DFT results

Compound, Space group, Functional, Remark, Result
rhombohedral AlInPSb, "R3m, no. 160", LDA, -, "near-Fermi-level density of states (DOS, window half-width ≈ 0.2 eV) 0.077 states/eV per atom"
hexagonal V₂SeTe, "P6̄m2, no. 187", PBEsol, not the ground state, "near-Fermi-level density of states (DOS, window half-width ≈ 0.2 eV) 0.721 states/eV per atom; average Fermi velocity 1.823 10⁵ m/s; DOS spin polarization near EF 41.49 %; maximum spin magnetic moment on a single atom 1.811 μ_B"